Calculated properties

[ωB97M-V//ωB97X-D3(BJ)] gas-phase dissociative electron attachment e⁻ + FeCp(SiH3)(CO) → Fe(SiH3)(CO)⁻ + Cp (remark: not checked against measurements; the double hybrid and the other functionals disagree; spin-contaminated): 0 K thermochemical threshold energy = 1.96 eV
[harmonic transition-state theory on r2SCAN+rVV10//rev-vdW-DF2] dissociation of SiHN(CH3)2* into SiN(CH3)2* and H* on Si-terminated hexagonal MoSi2(10-11) (remark: the same calculation in rev-vdW-DF2 missed its lab check on barriers): log₁₀ of the forward rate constant k_f (s⁻¹) at 200 °C = 3.7, log₁₀ of the forward rate constant k_f (s⁻¹) at 300 °C = 5.5, log₁₀ of the forward rate constant k_f (s⁻¹) at 400 °C = 6.7, log10 of the reverse rate constant in s⁻¹ at 300 °C, per site at unit coverages = 0.8
[rev-vdW-DF2//r2SCAN+rVV10] bare TiN(100), reaction Zr(NMe2)4 → Zr(NMe2)3* + NMe2* (Zr(NMe2)4 = tetrakis(dimethylamido)zirconium), 1.16 nm² cell (remark: r2SCAN+rVV10 missed its lab check on barriers; crowded by its periodic images): activation barrier from the adsorbed state = 1.15 eV, energy of the transition state with respect to the separated reactants = -1.51 eV
[HSE06 (relaxed in HSE06)] oxygen vacancy in amorphous Ga–Zn–O (Ga:Zn = 2:1), sample #4 (168 atoms), Fermi level at the CBM, relative to ½O2 (remark: a learned potential made the glass; not checked against measurements): E_f at the most stable site (q = +2) = 3.60 eV, E_f at the most stable site (q = 0) = 2.86 eV
[PBEsol ΔSCF on HSE06 geometries] SiO2/Si(001) interface at a compressive biaxial strain of 1.5%, mean line of the regular O atoms inside the amorphous SiO2 in a stack (remark: one small model of the interface): O 1s core-level binding energy referenced to the Si VBM, calibrated against one measured line = 532.91 eV
[harmonic transition-state theory on RPBE//rev-vdW-DF2] cleavage of hydrogen from surface-bound CH3CH2CH3, with CH3CH2CH2 and H both staying adsorbed, on Mo3Si(110) terminated by silicon (remark: the barrier may be too low, as DFT didn't follow the whole path): log10 of the reverse rate constant in s⁻¹ at 300 °C, per site at unit coverages = 5.4, log10 of the reactive sticking coefficient at 300 °C = -16.8
[ωB97M-V//ωB97X-D3(BJ)] loss of NH2 from Mo(NH2)3 to give Mo(NH2)2 in the gas phase (remark: not checked against measurements): bond dissociation energy at 0 K = 3.61 eV
[DD-r2SCAN] quartz (silicon dioxide) (P3221), Pb on the Si site, total magnetization (μB): 1 for q = -1, 0 for q = -2 (remark: other motions may carry the capture; one vibration describes it poorly; such barriers missed their lab check, and real ones can be far lower): ΔE_b for e⁻ capture (Marcus), initial charge state -1 = 0.40 eV
[HSE06 on r2SCAN geometries] low-density amorphous InGaZnO4 (4.75 g/cm³), O atom (bonded to 2 In and 1 Zn at 1.89 to 2.11 Å), defect-free quenched configuration #8 (remark: such values missed their lab check; a learned potential made the glass): C_Q(¹⁷O) = 4.74 MHz
[r2SCAN+rVV10//rev-vdW-DF2] HCl adsorbed on Ir(111) precovered with 5.8 CO per nm², 1.03 nm² cell (remark: the same calculation in rev-vdW-DF2 missed its lab check on clean surfaces): E_ad (negative = bound) = -0.35 eV
[RPBE//r2SCAN+rVV10] disordered RuO2 on Ru(0001) with an OH density of 3.8 nm⁻² (ruthenium native-oxide model), inhibitor layer of (dimethylamino)trimethylsilane (bound by SiMe3(NMe2) + H* → SiC3H9* + C2H7N), 1.57 nm² of surface per supercell (remark: r2SCAN+rVV10 missed its lab check on layers' densities and losses; its electronic state is in doubt; one patch of a glass that a learned potential made): reaction energy per additional molecule on increasing the coverage from 0 to 0.6 nm⁻² = -0.18 eV, reaction energy per additional molecule on increasing the coverage from 0.6 to 1.3 nm⁻² = -0.09 eV, reaction energy per additional molecule on increasing the coverage from 1.3 to 1.9 nm⁻² = -0.19 eV, reaction energy per additional molecule on increasing the coverage from 1.9 to 2.5 nm⁻² = 0.24 eV, reaction energy per additional molecule on increasing the coverage from 2.5 to 3.2 nm⁻² = 3.08 eV
[r2SCAN molecular dynamics] monolayer of MoS2, one impact of a neutral 15 eV Ar atom, incident along the normal, aimed at a point 0.1 Å from the highest atom, which is S, on a line that passes 0.10 Å from S at the top and 1.73 Å from Mo 1.6 Å below the top, slab at 0 K, depths below the host's highest atom, negative above it (remark: one trajectory, not a mean): ΔPE at 94.8 fs = 10.70 eV, ΔPE at 124.6 fs = 8.36 eV, ΔPE at 150 fs = 6.54 eV, ΔPE at 190.5 fs = 7.49 eV, ΔPE at 317.8 fs = 7.53 eV
[B2GP-PLYP-D3(BJ)//ωB97X-D3(BJ)] gaseous SiHMe2Cl, name: chlorodimethylsilane (remark: not checked against measurements): IE_v = 10.78 eV, ionization energy (adiabatic) = 10.05 eV
[r2SCAN-D4//ωB97X-D3(BJ)] gaseous GeH3Br, name: bromogermane (remark: not checked against measurements): ionization energy (adiabatic) = 10.20 eV, adiabatic electron affinity = 0.54 eV, anion VDE = 2.24 eV
[B2GP-PLYP-D3(BJ)//ωB97X-D3(BJ)] the gas-phase dissociative ionization e⁻ + CFBr2I → CFBrI + Br⁺ + 2 e⁻ (remark: this method's mean absolute error is over its lab check's limit): 0 K thermochemical threshold energy = 14.11 eV
[LAK on r2SCAN geometries] GaN (hexagonal, P63mc) with 6.25% Ge occupancy on the Ga site (2.7×10²¹ cm⁻³), neutral dopants in a periodic supercell, undoped r2SCAN lattice parameters, without SOC (remark: the same calculation in HSE06 missed its lab check): theoretical band gap change of the undoped host at the same electron concentration in a jellium background = -0.051 eV, upward shift of the absorption onset energy (pristine host, same electron density, uniform neutralising background) = 2.135 eV, m*_e,opt of the undoped host at matched carrier density with jellium compensation = 0.625 m₀, unscreened plasma frequency of the undoped host with the same number of electrons in a jellium background = 2.46 eV